DFT results

BaMo4N6 [Pmm2] by r²SCAN -> ΔEf -0.7 eV atom⁻¹
LaIr2 [Fd-3m] by revTPSS -> ΔEf -0.6 eV atom⁻¹
SrAl2Ge2 [P63/mmc] by r²SCAN -> ΔEf -0.5 eV atom⁻¹
Ba4Sn2RuO10 [I4/mmm] by r²SCAN -> ΔEf -2.4 eV atom⁻¹
Be8Se9 [Cm] by r²SCAN+rVV10 -> ΔEf -0.8 eV atom⁻¹
NaYGaSbO6 [Pc] by r²SCAN+rVV10 -> ΔEf -2.4 eV atom⁻¹
Ni2Se3 [P-31c] by r²SCAN+rVV10 -> ΔEf -0.3 eV atom⁻¹
BaGe4O9 [C2], non-spin-polarized by r²SCAN -> ΔEf -2.1 eV atom⁻¹
Na2BeSiSe4 [I-4] by r²SCAN -> ΔEf -1.0 eV atom⁻¹
magnetoplumbite-type PbAl12O19 by r²SCAN -> ΔEf -3.2 eV atom⁻¹
CaYMg17 [R3m] by r²SCAN -> ΔEf 0.0 eV atom⁻¹
CsCuThSe2S [Cmcm] by r²SCAN -> ΔEf -1.6 eV atom⁻¹